First-principles data

CuNaO in #139 by r2SCAN+U => BTE-calculated LTC along the a axis at 300 K using r2SCAN+U 5.31 W/(m·K), κ_lat,b (300 K, BTE, r²SCAN+U) 5.31 W/(m·K), κph ∥ c (300 K, BTE, r2SCAN with Hubbard U) 5.39 W/(m·K), maximum directional κL at 300 K from the r2SCAN+U phonon Boltzmann transport equation 5.39 W/(m·K), phonon mean free path at 50% cumulative lattice thermal conductivity at 300 K (BTE, r2SCAN+U) 27.4 nm, orientation-averaged κph at 300 K with all elements monoisotopic (Boltzmann transport, r2SCAN with a Hubbard U correction) 5.38 W/(m·K)